Computed values

hexagonal aluminium nitride (AlN) (space group P6_3/mmc), +0.75% strain applied along the [11-20] axis by DFT (PBE) (remark: doubtful) -> electron effective mass 0.43 m_e
rhombohedral Lu3InGaN5 (space group R3m) by DFT (PBE) -> electron effective mass 0.39 m_e
ZrSn3S8, 2D slab by rSCAN -> electron effective mass 0.37 m_e
rhombohedral Y3LuO6 (space group R3), (0001) biaxial strain, ε = +2.4% by DFT (PBEsol) -> electron effective mass 0.45 m_e
trigonal InAlN2 (space group P3m1) by DFT-LDA -> electron effective mass 0.16 m_e
trigonal Na3Li3Sb2 (space group P3m1) by revPBE -> electron effective mass 0.13 m_e
rhombohedral lead niobate (PbNb2O6) (space group R3), (0001) biaxial strain, ε = -1% by DFT (PBE) (remark: doubtful) -> electron effective mass 4.91 m_e
beta-disodium disulfide, at 2 GPa by DFT (PBE) -> electron effective mass 0.51 m_e
orthorhombic GaAlP2 (space group Pmn2_1), in the GaAlAs2 lattice by r2SCAN meta-GGA (remark: doubtful: the result may have an error that comes from the set-up or the analysis) -> electron effective mass 0.20 m_e
monoclinic Ga2YBN4 (space group Pm) by DFT (PBEsol) -> electron effective mass 0.22 m_e
cubic calcium titanium trioxide by DFT (PBE) -> electron effective mass 0.56 m_e
monoclinic LaYNb2O8 (space group C2), (010) biaxial strain, ε = +3% by DFT (PBEsol) -> electron effective mass 1.24 m_e
orthorhombic K2NaGaAs2 (space group Ibam) by WC -> electron effective mass 0.12 m_e
Tl2Na2OBr2 (space group I4/mmm) by PBE+D3(BJ) -> electron effective mass 0.61 m_e
monoclinic WMoS3Se (space group Cm), +3% (100) biaxial strain, out-of-plane dimension fixed by DFT-LDA (remark: doubtful: the gap is so narrow that the bands may be inverted) -> electron effective mass 0.50 m_e
rhombohedral CaCdC2O6 (space group R-3), (10-10) biaxial strain, ε = +1.5% by DFT (PBEsol) -> electron effective mass 0.84 m_e
ScBN2 (space group R3) by r2SCAN+D3(BJ) -> electron effective mass 0.46 m_e
monoclinic TaSbO5 (space group Pm) by DFT (PBEsol) -> electron effective mass 0.47 m_e
tetragonal dimagnesium titanate (Mg2TiO4) (space group P4_122), (001) biaxial strain, ε = -1.5% by r2SCAN meta-GGA -> electron effective mass 3.17 m_e
α-mercury(I) molybdate, +2.4% strain applied along the [001] axis by GLLB-SC -> electron effective mass 0.66 m_e
orthorhombic CdZnTe2 (space group Pmm2), +1.5% (001) biaxial strain, out-of-plane dimension fixed by DFT (PBEsol) -> electron effective mass 0.05 m_e
tetragonal Al5GaN6 (space group P4/mmm), in the Al5InN6 lattice by DFT (PBEsol) -> electron effective mass 0.46 m_e
trigonal Ga5Al3S8 (space group P3m1) by DFT-LDA -> electron effective mass 0.64 m_e
monoclinic CsRbGe2Cl6 (space group Pm) by DFT (PBE) (remark: doubtful) -> electron effective mass 0.87 m_e
orthorhombic Mg2CrSO8 (space group Amm2) by DFT (PBEsol) (remark: doubtful) -> electron effective mass 2.64 m_e
trigonal InGa3Al2N6 (space group P3m1), (0001) biaxial strain, ε = +2.25% by PBE+D4 -> electron effective mass 0.17 m_e
Ba3In2O6 (space group I4/mmm) by DFT (PBEsol) -> electron effective mass 0.30 m_e
monoclinic HfZrN2O (space group Cm), (010) biaxial strain, ε = +1.5% by mBJ -> electron effective mass 2.27 m_e
trigonal Mg3H4O5 (space group P-3m1), -1% strain applied along the [1-100] axis by r2SCAN+D3(BJ) -> electron effective mass 0.46 m_e
PbCl2-type strontium difluoride by DFT-LDA -> electron effective mass 0.47 m_e
monoclinic Mg6SnZnSe8 (space group C2/m), (001) biaxial strain, ε = -1% by DFT (PBE) (remark: doubtful: the gap is so narrow that the bands may be inverted) -> electron effective mass 0.28 m_e
monoclinic Cd3Sc2SiO8 (space group Cm) by r2SCAN meta-GGA -> electron effective mass 0.34 m_e